DFT results

formula & space group & lab value & functional & result \\
\hline
TiNbAs & Pnma & - & DFT-r2SCAN & crystallographic density D$_x$ 7.16 g/cm³; formation energy with respect to competing phases -12 meV per atom; cohesion energy 5.47 eV atom⁻¹; DOS at the Fermi level 0.49 per eV per atom \\
BaSn2Cl6 & P-31m & - & r2SCAN+rVV10 & crystallographic density D$_x$ 3.28 g/cm³; formation energy with respect to competing phases 102 meV per atom; cohesion energy 3.61 eV atom⁻¹ \\
trigonal SnSiTe$_3$ & P$\bar{3}$1m & - & DFT-r2SCAN & crystallographic density D$_x$ 5.32 g/cm³; formation energy with respect to competing phases -19 meV per atom; cohesion energy 3.13 eV atom⁻¹; DOS at the Fermi level 0.41 per eV per atom \\
cubic lanthanum oxide La$_2$O & Fd$\bar{3}$m & - & DFT-r2SCAN & crystallographic density D$_x$ 6.31 g/cm³; cohesion energy 5.47 eV atom⁻¹; DOS at the Fermi level 0.455 per eV per atom \\
CaNi2As2 & I4/mmm & - & revTPSS & crystallographic density D$_x$ 6.36 g/cm³; DOS at the Fermi level 0.48 per eV per atom \\
rhombohedral Hf$_2$Mn$_3$Ir intermetallic & R$\bar{3}$m & - & DFT-r2SCAN & crystallographic density D$_x$ 12.40 g/cm³; formation energy with respect to competing phases -43 meV per atom; cohesion energy 5.41 eV atom⁻¹; DOS at the Fermi level 0.72 per eV per atom \\
In2GeSe & I-42d & - & r2SCAN+rVV10 & crystallographic density D$_x$ 5.42 g/cm³; formation energy with respect to competing phases 15 meV per atom; cohesion energy 3.33 eV atom⁻¹ \\
LiAl5S8 & P-42m & Li0.5Al2.5S4 (alloy, spinel, Fd-3m): density = 2.65 g/cm³ (X-ray density) & DFT-r2SCAN & crystallographic density D$_x$ 2.23 g/cm³; formation energy with respect to competing phases 12 meV per atom; cohesion energy 4.38 eV atom⁻¹ \\
monoclinic strontium tungsten nitride SrWN$_3$ & C2/m & - & DFT-r2SCAN & crystallographic density D$_x$ 6.43 g/cm³; formation energy with respect to competing phases 220 meV per atom; cohesion energy 5.48 eV atom⁻¹ \\
orthorhombic iridium germanide IrGe & Pnma & - & DFT-r2SCAN & crystallographic density D$_x$ 14.05 g/cm³; formation energy with respect to competing phases -16 meV per atom; cohesion energy 5.82 eV atom⁻¹; DOS at the Fermi level 0.52 per eV per atom \\
monoclinic neodymium magnesium iron oxide NdMg$_2$FeO$_6$ & Pc & - & r2SCAN+U & crystallographic density D$_x$ 5.38 g/cm³; formation energy with respect to competing phases 116 meV per atom \\
rhombohedral iridium oxide Ir$_2$O$_3$ & R$\bar{3}$c & - & DFT-r2SCAN & crystallographic density D$_x$ 13.06 g/cm³; formation energy with respect to competing phases 373 meV per atom; cohesion energy 5.01 eV atom⁻¹ \\